Simulation summary

1. Ni2UO2(PO4)2 (space group C2/m): r²SCAN+U minimum P–O interatomic distance 1.53 angstrom, minimum U–O interatomic distance 1.89 angstrom, minimum Ni–O interatomic distance 2.03 angstrom
2. Sc2WNi9 (space group P4/mmm): r2SCAN meta-GGA minimum Ni–Ni interatomic distance 2.50 angstrom, minimum W–Ni interatomic distance 2.50 angstrom, minimum Sc–Ni interatomic distance 2.55 angstrom
3. CsHo2Ag3Te5 (space group Cmcm): r²SCAN+rVV10 minimum Ag–Te interatomic distance 2.75 angstrom, minimum Ho–Te interatomic distance 3.05 angstrom, minimum Cs–Te interatomic distance 3.77 angstrom
4. Ba1 K1 P1 S4 (space group Pnma, No. 62): r²SCAN+rVV10 minimum P–S interatomic distance 2.04 angstrom, minimum Ba–S interatomic distance 3.12 angstrom, minimum K–S interatomic distance 3.39 angstrom
5. C12H14O4Zn (space group Cc, No. 9): r²SCAN+rVV10 minimum H–C interatomic distance 1.09 angstrom, minimum C–O interatomic distance 1.26 angstrom, minimum C–C interatomic distance 1.51 angstrom, minimum Zn–O interatomic distance 1.93 angstrom
6. La2RuAg (space group Fm-3m): r2SCAN meta-GGA minimum La–Ag interatomic distance 3.18 angstrom, minimum La–Ru interatomic distance 3.18 angstrom
7. Ac1 Bi1 O6 Ti1 (space group P-31c, No. 163): r2SCAN meta-GGA minimum Ti–O interatomic distance 1.97 angstrom, minimum Bi–O interatomic distance 2.10 angstrom, minimum Ac–O interatomic distance 2.55 angstrom
8. Mg2 Sn1 Y1 (space group P4/mmm, No. 123): r2SCAN meta-GGA minimum Mg–Mg interatomic distance 3.18 angstrom, minimum Y–Sn interatomic distance 3.18 angstrom
9. LaAgSi (space group Immm): r2SCAN meta-GGA minimum Si–Si interatomic distance 2.39 angstrom, minimum Ag–Si interatomic distance 2.56 angstrom, minimum La–Ag interatomic distance 3.27 angstrom
10. Ge1 Ni2 Sr2 (space group R-3m, No. 166): r²SCAN+rVV10 minimum Ni–Ge interatomic distance 2.40 angstrom, minimum Sr–Ni interatomic distance 2.90 angstrom
11. Be2 Cl6 Cu1 (space group C2/c, No. 15): r²SCAN+rVV10 minimum Be–Cl interatomic distance 2.02 angstrom, minimum Cu–Cl interatomic distance 2.28 angstrom
12. Co1 Sc1 Si3 (space group I4mm, No. 107): r2SCAN meta-GGA minimum Co–Si interatomic distance 2.14 angstrom, minimum Sc–Si interatomic distance 2.85 angstrom